Computed values

1. TiB2 (space group P6/mmm), interstitial N, another low site, N next to 2 B, 1.10 Å from the nearest ideal B site: DFT (r2SCAN) vibrational energy ħω of N in the fixed host (lowest of three modes) 68 meV, vibrational energy ħω of N in the fixed host (middle of three modes) 102 meV, vibrational energy ħω of N in the fixed host (highest of three modes) 108 meV